Calculated properties

BaCaMg2Ge2 (P-3m1)
functional: r2SCAN
DOS at the Fermi level: 0.094 per eV per atom

La2Pd21Si6 (Fm-3m)
functional: r2SCAN
DOS at the Fermi level: 0.46 per eV per atom

cubic Ru₃Sn₇ (Im3̄m)
functional: r2SCAN
DOS at the Fermi level: 0.42 per eV per atom

monoclinic Hf₂Ti₃P₂ (C2/m)
functional: r2SCAN
DOS at the Fermi level: 0.65 per eV per atom

trigonal Ca₃Cu₂Sn₂P₄ (P3̄m1)
functional: r2SCAN+rVV10
DOS at the Fermi level: 0.044 per eV per atom

tetragonal Hf₂Pd₃Hg (P4mm)
functional: r2SCAN
DOS at the Fermi level: 0.37 per eV per atom

tetragonal Li₂PaPd₅ (I4/mmm)
functional: r2SCAN
DOS at the Fermi level: 0.47 per eV per atom

orthorhombic Mg₂IrZn (Cmcm)
functional: r2SCAN
DOS at the Fermi level: 0.32 per eV per atom